Computed values

When interstitial H in a non-crystalline Ga-Sn-Zn mixed oxide (Ga:Sn:Zn = 1:2:4 by moles of metal) (average over sites) is calculated with DD-PBE0 (remark: a learned potential made the glass; not checked against measurements), the E_rel of OH next to two trapped electrons (charge -1, hydride taken as zero) is -1.09 eV.